At the PBEsol on HSE06 geometries level, Li on Al's site next to Zn on Al's site in wurtzite AlN [P63mc] (charge 0, spin 3/2, about Cs symmetry, nucleus: Al with 4 N at 1.87 to 1.89 Å, 1.89 Å from the atom with the most spin, mean of 2 alike, the lower in isotropic coupling's size of 2 such) shows a ²⁷Al nuclear quadrupole coupling constant (NQCC) of 3.10 MHz and a Voronoi spin population of the atom of 0.001 electrons.
According to r2SCAN on HSE06 geometries, the complex formed by a carbon substitutional on aluminum and a gallium substitutional on aluminum (C_Al–Ga_Al) in α-aluminum oxide (charge 0, spin 1/2, about C1 symmetry, nucleus: Al with 6 O at 1.75 to 2.17 Å, 3.15 Å from the atom with the most spin, mean of 2 alike) (remark: this charge is never the stable one; the sign means little, as η is near 1) has a ²⁷Al nuclear quadrupole coupling constant (NQCC) of -8.14 MHz.